Relaxed structures from a DFT study of interstitial Hf at the perfect 60° dislocation in Si (Fd-3m)

They can include metastable forms and reference structures, such as a clean host or a free molecule. Learned potentials proposed many of the starting structures, and made any amorphous part.

The defect in the dipole's cell (HfSi576, charge +1, net moment 1 μB), relaxed in r2SCAN:
577
Lattice="18.2425 -18.9558 -1.0481 21.6862 18.9558 0.6063 0 0 15.3992" pbc="T T T"
Si 23.795 -0.402 -0.19
Si 25.943 0.44 -0.218
Si 22.031 -3.569 -0.057
Si 17.605 -2.759 -0.066
Si 24.221 -2.748 -0.06
Si 19.842 -16.199 0.007
Si 22.121 -15.403 0.02
Si 20.025 -6.725 0.045
Si 22.231 -5.931 0.039
Si 15.459 -3.598 0.005
Si 15.526 -15.401 0.07
Si 15.652 -13.059 0.136
Si 22.275 -13.036 0.069
Si 24.544 -12.276 0.109
Si 17.854 -12.239 0.088
Si 17.885 -9.884 0.105
Si 24.577 -9.885 0.105
Si 20.093 -9.085 0.079
Si 13.489 -6.838 0.145
Si 26.805 -6.667 0.114
Si 15.629 -5.951 0.085
Si 11.295 -3.182 0.142
Si 13.533 -9.156 0.175
Si 26.828 -9.086 0.165
Si 29.035 -5.752 0.187
Si 28.86 -3.329 0.156
Si 11.333 -9.889 0.343
Si 10.893 -0.933 0.331
Si 31.865 -2.578 0.355
Si 32.385 -0.263 0.435
Si 9.124 -6.146 0.482
Si 38.836 -0.421 0.503
Si 34.615 0.476 0.532
Si 6.912 -6.792 0.605
Si 9.142 -3.86 0.589
Si 34.999 2.791 0.734
Si 5 -2.749 0.756
Si 30.799 3.811 0.888
Si 33.021 6.759 0.88
Si 5.446 -0.413 0.968
Si 7.717 0.312 1.037
Si 1.178 0.414 0.969
Si 30.807 6.104 1.006
Si 29.053 0.807 1.085
Si 8.406 2.622 1.132
Si 28.596 9.857 1.142
Si 10.842 3.296 1.34
Si 10.84 5.75 1.294
Si 26.441 6.798 1.336
Si 13.081 9.072 1.311
Si 26.4 9.119 1.307
Si 24.307 13.061 1.349
Si 28.664 3.078 1.354
Si 17.672 5.918 1.431
Si 24.293 5.931 1.395
Si 13.09 6.644 1.357
Si 19.885 6.711 1.43
Si 19.836 9.075 1.4
Si 15.339 9.87 1.374
Si 22.048 9.875 1.376
Si 22.1 12.234 1.395
Si 15.394 12.267 1.375
Si 17.674 13.026 1.413
Si 24.471 15.413 1.418
Si 15.616 2.731 1.493
Si 22.298 2.749 1.541
Si 17.823 3.552 1.513
Si 24.451 3.578 1.475
Si 17.888 15.393 1.45
Si 20.164 16.192 1.467
Si 13.967 -0.454 1.674
Si 20.517 -0.411 1.721
Si 16.104 0.393 1.66
Si 22.695 0.407 1.729
Si 27.128 -0.333 1.752
Si 18.787 -15.392 1.947
Si 18.725 -3.568 1.877
Si 25.307 -3.554 1.928
Si 14.364 -2.806 1.925
Si 20.903 -2.76 1.863
Si 27.483 -2.708 1.945
Si 16.559 -16.22 1.971
Si 18.937 -13.034 2.003
Si 21.171 -12.241 1.996
Si 21.204 -9.876 2.005
Si 16.789 -9.097 2.037
Si 23.437 -9.096 2.02
Si 16.723 -6.744 2.011
Si 23.374 -6.72 1.98
Si 18.905 -5.928 1.965
Si 25.603 -5.919 2.014
Si 12.357 -3.911 2.046
Si 14.581 -12.259 2.071
Si 14.605 -9.923 2.097
Si 27.966 -9.915 2.107
Si 30.212 -6.593 2.12
Si 12.428 -6.194 2.123
Si 32.521 -5.859 2.245
Hf 30.243 -1.796 2.19
Si 10.232 -9.169 2.307
Si 32.859 -3.482 2.301
Si 31.246 0.741 2.265
Si 10.224 -6.868 2.367
Si 35.135 -2.728 2.361
Si 35.597 -0.396 2.438
Si 8.126 -2.953 2.547
Si 37.846 0.398 2.455
Si 5.865 -5.969 2.552
Si 5.943 -3.642 2.649
Si 33.979 3.622 2.683
Si 10.846 -0.9 2.775
Si 31.755 2.98 2.795
Si 34.056 5.953 2.782
Si 2.209 -0.399 2.899
Si 4.493 0.405 2.937
Si 8.57 -0.67 2.958
Si 4.964 2.743 2.995
Si 29.715 6.814 2.978
Si 29.695 9.119 3.037
Si 7.307 3.467 3.059
Si 7.42 5.858 3.092
Si 27.556 6.016 3.235
Si 9.708 6.605 3.195
Si 11.957 9.921 3.214
Si 25.311 9.923 3.225
Si 12.147 2.63 3.321
Si 14.282 5.886 3.303
Si 16.517 6.698 3.343
Si 23.188 6.723 3.319
Si 16.48 9.078 3.307
Si 23.137 9.078 3.294
Si 18.721 9.862 3.325
Si 18.78 12.231 3.336
Si 25.348 12.251 3.259
Si 21.022 13.029 3.331
Si 25.549 2.786 3.415
Si 14.391 3.502 3.382
Si 21.167 3.56 3.446
Si 27.652 3.682 3.37
Si 21.002 5.918 3.362
Si 21.214 15.388 3.391
Si 23.453 16.218 3.372
Si 12.684 0.31 3.502
Si 18.983 2.752 3.46
Si 17.209 -0.419 3.628
Si 19.371 0.405 3.62
Si 23.895 -0.394 3.678
Si 26.071 0.478 3.688
Si 22.039 -3.56 3.823
Si 17.614 -2.763 3.794
Si 19.841 -16.195 3.864
Si 15.518 -15.398 3.904
Si 22.117 -15.396 3.873
Si 22.272 -13.033 3.921
Si 17.855 -12.239 3.937
Si 20.094 -9.083 3.93
Si 20.029 -6.721 3.897
Si 15.63 -5.955 3.942
Si 22.237 -5.925 3.897
Si 15.471 -3.6 3.851
Si 28.805 -3.378 3.873
Si 11.217 -3.001 3.854
Si 24.237 -2.743 3.864
Si 15.649 -13.054 3.977
Si 24.541 -12.274 3.958
Si 17.885 -9.883 3.956
Si 24.573 -9.887 3.954
Si 26.823 -9.094 4.011
Si 26.79 -6.681 3.964
Si 29.021 -5.788 4.001
Si 13.54 -9.183 4.056
Si 13.504 -6.873 4.05
Si 11.334 -9.902 4.201
Si 31.815 -2.531 4.212
Si 9.133 -6.101 4.319
Si 32.265 -0.231 4.258
Si 34.547 0.486 4.326
Si 6.922 -6.765 4.445
Si 9.134 -3.802 4.411
Si 38.846 -0.426 4.377
Si 5.026 -2.751 4.622
Si 34.985 2.791 4.577
Si 33.017 6.746 4.745
Si 1.165 0.42 4.824
Si 30.795 3.789 4.808
Si 5.548 -0.425 4.859
Si 30.803 6.088 4.87
Si 7.889 0.29 4.975
Si 8.439 2.628 4.993
Si 28.599 9.882 4.985
Si 10.846 5.755 5.148
Si 26.43 6.835 5.126
Si 26.397 9.149 5.124
Si 10.857 3.304 5.199
Si 24.295 5.936 5.238
Si 13.094 6.648 5.207
Si 13.082 9.076 5.159
Si 15.341 9.869 5.222
Si 22.05 9.875 5.227
Si 22.103 12.235 5.248
Si 15.396 12.263 5.22
Si 24.314 13.057 5.21
Si 15.605 2.732 5.341
Si 28.715 2.961 5.332
Si 24.442 3.582 5.329
Si 17.669 5.915 5.283
Si 19.883 6.709 5.284
Si 19.836 9.074 5.252
Si 17.676 13.022 5.264
Si 17.898 15.385 5.34
Si 24.487 15.412 5.283
Si 20.168 16.189 5.337
Si 22.292 2.754 5.384
Si 17.819 3.547 5.364
Si 13.835 -0.499 5.496
Si 15.999 0.383 5.496
Si 22.697 0.412 5.55
Si 20.532 -0.411 5.556
Si 18.725 -3.571 5.738
Si 20.899 -2.76 5.728
Si 27.236 -0.323 5.669
Si 16.529 -16.224 5.819
Si 18.769 -15.398 5.799
Si 21.168 -12.241 5.849
Si 23.393 -6.709 5.835
Si 18.913 -5.929 5.819
Si 12.284 -3.74 5.808
Si 25.486 -3.517 5.8
Si 14.366 -2.808 5.763
Si 27.72 -2.645 5.833
Si 18.93 -13.038 5.855
Si 14.6 -12.27 5.928
Si 21.208 -9.873 5.857
Si 16.795 -9.093 5.889
Si 23.444 -9.088 5.872
Si 16.732 -6.74 5.864
Si 12.381 -6.065 5.939
Si 25.625 -5.897 5.872
Si 14.625 -9.947 5.959
Si 27.966 -9.912 5.956
Si 30.202 -6.592 5.965
Si 10.236 -9.146 6.149
Si 32.505 -5.868 6.077
Si 10.216 -6.844 6.207
Si 32.703 -3.482 6.171
Si 35.035 -2.748 6.204
Si 31.403 0.662 6.236
Si 35.505 -0.41 6.267
Si 37.788 0.395 6.294
Si 5.884 -5.965 6.408
Si 8.188 -2.952 6.42
Si 29.111 0.853 6.383
Si 5.988 -3.634 6.513
Si 34.017 3.635 6.546
Si 34.079 5.958 6.639
Si 2.193 -0.397 6.734
Si 4.457 0.416 6.75
Si 31.832 2.941 6.655
Si 4.964 2.748 6.838
Si 29.706 6.846 6.822
Si 8.773 -0.728 6.915
Si 7.307 3.482 6.901
Si 7.42 5.868 6.938
Si 29.699 9.145 6.879
Si 9.707 6.61 7.044
Si 27.57 3.878 7.136
Si 27.504 6.161 7.058
Si 23.143 9.08 7.145
Si 11.952 9.923 7.059
Si 25.33 9.897 7.084
Si 25.367 12.236 7.114
Si 12.149 2.599 7.179
Si 14.388 3.493 7.235
Si 14.278 5.88 7.155
Si 21.011 5.917 7.213
Si 16.513 6.695 7.193
Si 23.198 6.727 7.168
Si 16.477 9.076 7.156
Si 18.718 9.86 7.176
Si 18.775 12.227 7.188
Si 21.017 13.024 7.183
Si 23.445 16.22 7.221
Si 18.987 2.753 7.31
Si 25.553 2.79 7.256
Si 21.173 3.558 7.3
Si 21.215 15.382 7.25
Si 17.206 -0.414 7.444
Si 12.748 0.284 7.425
Si 23.81 -0.402 7.512
Si 19.382 0.406 7.451
Si 25.953 0.442 7.5
Si 17.599 -2.757 7.64
Si 19.839 -16.199 7.712
Si 22.121 -15.401 7.723
Si 20.032 -6.723 7.749
Si 22.24 -5.926 7.747
Si 15.455 -3.595 7.708
Si 22.071 -3.562 7.665
Si 24.275 -2.742 7.685
Si 15.498 -15.427 7.77
Si 15.642 -13.077 7.838
Si 22.277 -13.032 7.771
Si 24.549 -12.268 7.81
Si 17.846 -12.248 7.79
Si 17.884 -9.889 7.807
Si 24.587 -9.874 7.806
Si 20.093 -9.086 7.781
Si 13.491 -6.833 7.845
Si 26.827 -6.646 7.816
Si 15.629 -5.948 7.787
Si 29.079 -3.304 7.811
Si 11.294 -3.181 7.84
Si 13.536 -9.15 7.876
Si 26.842 -9.071 7.863
Si 29.081 -5.752 7.877
Si 11.337 -9.879 8.045
Si 10.893 -0.932 8.03
Si 31.534 -2.621 8.052
Si 9.125 -6.144 8.182
Si 38.824 -0.422 8.218
Si 32.254 -0.321 8.156
Si 34.526 0.407 8.223
Si 6.912 -6.79 8.305
Si 9.142 -3.858 8.287
Si 34.966 2.741 8.436
Si 5.005 -2.751 8.457
Si 30.8 3.843 8.606
Si 33.026 6.773 8.585
Si 5.449 -0.414 8.67
Si 7.719 0.311 8.738
Si 1.17 0.413 8.676
Si 30.813 6.128 8.706
Si 29.056 0.896 8.837
Si 8.407 2.622 8.833
Si 28.596 9.86 8.843
Si 28.648 3.144 9.031
Si 10.843 3.296 9.04
Si 10.84 5.751 8.993
Si 26.439 6.806 9.037
Si 13.079 9.076 9.007
Si 26.399 9.125 9.008
Si 17.672 5.92 9.131
Si 24.294 5.933 9.094
Si 13.09 6.647 9.055
Si 19.886 6.712 9.13
Si 19.836 9.075 9.101
Si 15.338 9.872 9.069
Si 22.05 9.873 9.076
Si 22.101 12.232 9.096
Si 15.386 12.268 9.067
Si 17.667 13.026 9.111
Si 24.31 13.056 9.05
Si 24.478 15.409 9.122
Si 15.615 2.734 9.193
Si 22.3 2.749 9.24
Si 17.823 3.554 9.213
Si 24.451 3.582 9.174
Si 17.863 15.393 9.177
Si 20.147 16.191 9.182
Si 13.967 -0.452 9.373
Si 20.523 -0.41 9.421
Si 27.181 -0.296 9.442
Si 16.103 0.396 9.36
Si 22.7 0.407 9.426
Si 18.771 -15.397 9.647
Si 18.727 -3.568 9.576
Si 25.519 -3.499 9.632
Si 14.359 -2.804 9.625
Si 20.906 -2.759 9.562
Si 16.536 -16.234 9.672
Si 18.933 -13.037 9.703
Si 21.17 -12.237 9.696
Si 21.213 -9.869 9.705
Si 16.789 -9.097 9.737
Si 23.45 -9.08 9.72
Si 16.724 -6.744 9.711
Si 23.404 -6.7 9.681
Si 18.905 -5.928 9.665
Si 25.638 -5.882 9.717
Si 12.353 -3.91 9.746
Si 27.766 -2.61 9.683
Si 14.578 -12.261 9.769
Si 14.607 -9.925 9.796
Si 27.968 -9.915 9.807
Si 30.219 -6.61 9.829
Si 12.428 -6.191 9.822
Si 32.512 -5.874 9.941
Si 10.232 -9.164 10.007
Si 32.642 -3.489 9.985
Si 31.178 0.71 9.968
Si 10.224 -6.864 10.068
Si 35 -2.754 10.051
Si 35.525 -0.427 10.139
Si 8.13 -2.953 10.248
Si 37.793 0.385 10.157
Si 5.867 -5.971 10.254
Si 5.948 -3.644 10.35
Si 33.965 3.617 10.374
Si 10.848 -0.9 10.475
Si 31.762 2.932 10.466
Si 34.059 5.946 10.478
Si 2.21 -0.401 10.6
Si 4.495 0.405 10.638
Si 8.572 -0.671 10.658
Si 4.965 2.743 10.695
Si 29.717 6.821 10.68
Si 29.696 9.124 10.74
Si 7.307 3.467 10.759
Si 7.422 5.859 10.791
Si 27.554 6.033 10.941
Si 9.708 6.605 10.895
Si 11.955 9.912 10.916
Si 25.314 9.919 10.931
Si 12.147 2.631 11.02
Si 14.28 5.889 11.003
Si 16.516 6.7 11.042
Si 23.19 6.724 11.019
Si 16.478 9.081 11.005
Si 23.138 9.077 10.995
Si 18.719 9.863 11.025
Si 18.774 12.232 11.035
Si 25.35 12.247 10.962
Si 21.018 13.027 11.031
Si 25.555 2.795 11.113
Si 14.391 3.504 11.082
Si 21.168 3.561 11.145
Si 27.651 3.705 11.063
Si 21.003 5.918 11.062
Si 21.215 15.387 11.091
Si 23.456 16.216 11.072
Si 12.685 0.311 11.202
Si 18.984 2.754 11.159
Si 17.208 -0.418 11.326
Si 19.371 0.407 11.317
Si 23.906 -0.392 11.371
Si 26.075 0.486 11.364
Si 15.466 -3.601 11.548
Si 22.072 -3.557 11.5
Si 17.608 -2.763 11.487
Si 24.282 -2.742 11.517
Si 19.837 -16.195 11.56
Si 15.48 -15.428 11.603
Si 22.116 -15.393 11.57
Si 22.275 -13.027 11.619
Si 17.843 -12.25 11.636
Si 20.093 -9.086 11.627
Si 20.033 -6.721 11.593
Si 15.627 -5.955 11.64
Si 22.243 -5.923 11.59
Si 11.217 -3 11.556
Si 15.634 -13.075 11.673
Si 24.547 -12.264 11.656
Si 17.882 -9.891 11.654
Si 24.586 -9.872 11.653
Si 26.841 -9.072 11.712
Si 13.503 -6.875 11.749
Si 26.823 -6.648 11.664
Si 29.074 -5.756 11.725
Si 29.05 -3.31 11.686
Si 13.538 -9.184 11.754
Si 11.333 -9.906 11.898
Si 31.49 -2.63 11.888
Si 32.087 -0.305 11.9
Si 9.133 -6.1 12.02
Si 34.427 0.414 12.024
Si 6.922 -6.766 12.148
Si 9.135 -3.801 12.114
Si 38.83 -0.428 12.066
Si 5.03 -2.751 12.321
Si 34.939 2.739 12.262
Si 33.015 6.742 12.438
Si 1.155 0.419 12.517
Si 30.813 3.775 12.475
Si 5.552 -0.425 12.558
Si 30.804 6.074 12.566
Si 7.891 0.29 12.675
Si 8.44 2.628 12.692
Si 28.6 9.88 12.688
Si 10.846 5.755 12.848
Si 26.434 6.829 12.84
Si 26.399 9.145 12.834
Si 10.858 3.305 12.899
Si 24.295 5.938 12.94
Si 13.094 6.648 12.909
Si 13.081 9.075 12.865
Si 15.34 9.867 12.924
Si 22.049 9.874 12.927
Si 22.102 12.234 12.946
Si 15.39 12.259 12.921
Si 24.314 13.055 12.91
Si 15.604 2.732 13.04
Si 28.729 2.958 13.014
Si 24.445 3.584 13.026
Si 17.668 5.916 12.982
Si 19.883 6.709 12.983
Si 19.835 9.074 12.951
Si 17.668 13.022 12.964
Si 17.864 15.388 13.007
Si 24.493 15.41 12.98
Si 20.145 16.188 13.021
Si 22.294 2.755 13.082
Si 17.819 3.547 13.063
Si 13.835 -0.5 13.196
Si 15.999 0.382 13.194
Si 22.698 0.413 13.239
Si 20.532 -0.41 13.251
Si 18.724 -3.573 13.422
Si 20.899 -2.761 13.397
Si 27.224 -0.33 13.354
Si 16.526 -16.225 13.511
Si 18.767 -15.399 13.494
Si 21.167 -12.242 13.546
Si 23.392 -6.712 13.529
Si 18.911 -5.93 13.512
Si 12.284 -3.742 13.509
Si 25.474 -3.52 13.47
Si 14.365 -2.809 13.462
Si 27.702 -2.649 13.547
Si 18.929 -13.039 13.551
Si 14.597 -12.275 13.623
Si 21.207 -9.874 13.554
Si 16.794 -9.096 13.586
Si 23.443 -9.09 13.569
Si 16.731 -6.742 13.56
Si 12.38 -6.067 13.638
Si 25.623 -5.899 13.566
Si 14.623 -9.95 13.655
Si 27.966 -9.912 13.658
Si 30.203 -6.593 13.689
Si 10.235 -9.151 13.847
Si 32.507 -5.88 13.794
Si 32.696 -3.498 13.768
Si 10.216 -6.848 13.907
Si 35.031 -2.745 13.886
Si 35.493 -0.404 13.947
Si 31.403 0.638 13.92
Si 37.781 0.393 13.985
Si 29.111 0.832 14.045
Si 5.883 -5.965 14.109
Si 8.188 -2.952 14.121
Si 5.988 -3.634 14.214
Si 34.016 3.627 14.234
Si 31.833 2.921 14.332
Si 34.075 5.952 14.33
Si 2.193 -0.397 14.424
Si 4.457 0.417 14.444
Si 4.964 2.748 14.534
Si 29.709 6.833 14.518
Si 8.773 -0.728 14.615
Si 7.307 3.482 14.598
Si 7.42 5.869 14.636
Si 29.699 9.135 14.581
Si 9.707 6.611 14.744
Si 27.593 3.838 14.844
Si 27.514 6.132 14.769
Si 23.142 9.08 14.845
Si 11.951 9.922 14.77
Si 25.329 9.898 14.787
Si 25.366 12.237 14.815
Si 12.149 2.598 14.879
Si 14.388 3.491 14.935
Si 14.278 5.878 14.856
Si 21.01 5.916 14.912
Si 16.512 6.695 14.894
Si 23.197 6.726 14.869
Si 16.477 9.076 14.858
Si 18.717 9.86 14.875
Si 18.774 12.227 14.885
Si 21.016 13.024 14.879
Si 21.212 15.383 14.929
Si 23.443 16.221 14.909
Si 18.986 2.752 15.008
Si 25.553 2.788 14.956
Si 21.172 3.556 14.998
Si 17.205 -0.416 15.141
Si 12.748 0.283 15.124
Si 19.381 0.404 15.147
